Calculated properties

[r²SCAN+rVV10] Hf3Se2 (No. 139): atomic volume = 21.1 Å3/atom
[r²SCAN] GeZr3 (No. 86): atomic volume = 21.1 Å3/atom
[r²SCAN] CdIr2O6 (No. 162): atomic volume = 12.3 Å3/atom
[r²SCAN+U] Ba7CaW16O48 (C2/m): atomic volume = 15.3 Å3/atom
[r²SCAN+rVV10] AgCsTe3Zr (No. 63): atomic volume = 33.1 Å3/atom
[r²SCAN] Rb2Pt(BrO3)6 (R-3): atomic volume = 16.1 Å3/atom
[r²SCANh] Hg7Mg8S32SrZn16 (No. 111): atomic volume = 22.0 Å3/atom
[r²SCAN] IrSb (No. 194): atomic volume = 19.6 Å3/atom